crystal	symmetry	case	functional	remark	result
Pt2SeTe	-	sheet, two layers, turned 180°, Se over Pt	DFT-LDA	doubtful	work function 4.8 eV
ordered InTe$_{0.5}$Se$_{0.5}$	-	ultrathin sheet	PBE+D3(BJ)	doubtful	electron affinity 4.1 eV
Li2VSe2	Fmm2	-	SCAN	-	net magnetic moment 0.6 μB/atom
LiLaCdSbAs	No. 47	SL with (m, n) = (2, 2)	PET-OMAD-S (machine-learned potential)	-	volume 23 Å³/atom
VGeSi	F222	-	GGA-PBE	-	calculated band gap 0.0 eV
VPO$_{3}$	-	ultrathin sheet, double layer, interlayer rotation 180°, O–O eclipsed across the interface	GGA-PBE	doubtful: it includes the strain energy of another functional's geometry	binding energy of the two layers -1.324 J/m²
ZrSnS$_{3}$Te	No. 1	SL with (m, n) = (1, 1)	PET-OMAD-S (machine-learned potential)	-	elastic Debye temperature 133.8 K
NaLiTaNbO6	R3	1 + 1 superlattice	r2SCAN meta-GGA	doubtful: it includes the strain energy of another functional's geometry	formation energy -2.8 eV/atom